First-principles data

At the HSE06 level, the Y_La–Y_La complex in A-type La2O3 (charge -1, spin 1/2, about C1 symmetry, nucleus: Y with 7 O at 2.23 to 2.78 Å, part of the defect, 7.2 Å from the atom with the most spin) (remark: the defect's images may have set the spin's place; the isotropic part lacks core polarization) shows a ⁸⁹Y principal hyperfine coupling constant (smallest in magnitude) of 0.10 MHz, a ⁸⁹Y HFC principal value (middle in magnitude) of 0.11 MHz and a largest-magnitude principal value of the ⁸⁹Y hyperfine tensor of 0.15 MHz.
At the HSE06 level, the O_i–O_i complex in cubic Y2O3 (charge +1, spin 1/2, about C1 symmetry, nucleus: Y with 6 O at 2.16 to 2.32 Å, 2.3 Å from the atom with the most spin) (remark: the isotropic part lacks core polarization) shows a ⁸⁹Y principal hyperfine coupling constant (smallest in magnitude) of 2.65 MHz, a ⁸⁹Y HFC principal value (middle in magnitude) of 2.94 MHz and a largest-magnitude principal value of the ⁸⁹Y hyperfine tensor of 3.16 MHz.